According to DFT (r2SCAN), ZrVCu2Ga4 in P4mm has a cell volume per atom of 15.2 A^3/atom. According to OFR2, orthorhombic V₃PbC in Cmcm, No. 63 (at 4 GPa) has a cell volume per atom of 13.7 A^3/atom. At the rev-vdW-DF2 level, trigonal ordered Ga₀.₆₂₅Al₀.₃₇₅Se₀.₆₂₅S₀.₃₇₅ in P3m1, No. 156 (at 3 GPa) shows a directionally averaged hole effective mass (harmonic mean) of 0.354 m₀. According to DFT (r2SCAN), orthorhombic Ag₂MgI₄ in Cmmm, No. 65 has a lowest optical phonon frequency at Γ (imaginary shown as negative) of 29.98 cm-1.